Computed values

At the r2SCAN+rVV10 level, the (10$\bar{1}$0) facet of AlInSe$_{3}$ in #169 shows a surface energy of 0.54 J/m².